rhombohedral Cu1 Nb1 O3 in R-3, No. 148 | DFT (PBEsol) | median ħω of optical transitions 2.401 eV
Cu2SiSe3 in Cc | hybrid DFT (HSE06) | median ħω of optical transitions 4.871 eV
KO2I in C2/c | DFT (r2SCAN) | median ħω of optical transitions 7.727 eV
rhombohedral Al2 B2 Ga1 P5 in R3m, No. 160, on the lattice of GaAl2B2As5 | DFT (PBEsol) | median ħω of optical transitions 4.363 eV
rhombohedral O6 Si2 Sn1 Zn1 in R3, No. 146, on the lattice of SnZnGe2O6 | rev-vdW-DF2 | median ħω of optical transitions 7.261 eV
trigonal Cd3 Se5 Te1 Zn3 in P3m1, No. 156 | DFT (PBEsol) | median ħω of optical transitions 4.593 eV
ZnLuAlSe4 in I-4, at 2 GPa | HSE06+BSE | median ħω of optical transitions 4.994 eV
orthorhombic ordered YGa2Sc0.5Al0.5N4 in Amm2, No. 38, -3% uniaxial strain along [001] | revTPSS | median ħω of optical transitions 5.796 eV
rock-salt magnesium telluride, -0.5% uniaxial strain along [001] | DFT (PBEsol) | median ħω of optical transitions 4.211 eV | strain-induced change in total energy 0.190 meV atom⁻¹ | uniaxial normal stress (compression negative) -0.462 GPa
monoclinic Ca1 Nb1 O6 V1 in Cm, No. 8, +3% shear strain between [010] and [100] | DFT (PBEsol) | median ħω of optical transitions 6.107 eV | strain-induced change in total energy 1.764 meV atom⁻¹ | shear stress τ 1.500 GPa
monoclinic S6 Sr3 W1 in C2/m, No. 12 | DFT (PBEsol) | median ħω of optical transitions 1.312 eV
tetragonal La1 Li2 S4 Y1 in I-4m2, No. 119, on the lattice of Li2YLuS4 | DFT (r2SCAN) | median ħω of optical transitions 6.490 eV